Calculated properties

- MnSe (P-3m1), +1% biaxial strain in the (0001) plane: LDA (VWN) magnetic moment 0.00 Bohr magnetons per atom
- ZnS (P63mc), +2.25% uniaxial strain along [1-100], other dimensions held: PET-MAD-S 1.6 (machine-learned potential) strain energy per atom 3.750 meV/atom, uniaxial stress (tension positive) 2.724 GPa
- orthorhombic CuGeV<sub>2</sub> (Ama2): SevenNet-0 (machine-learned potential) bulk elastic modulus 149 GPa
- tetragonal O<sub>6</sub>SnSr<sub>2</sub>Zr (P4/mmm): DFT-r2SCAN theoretical band gap 3.38 eV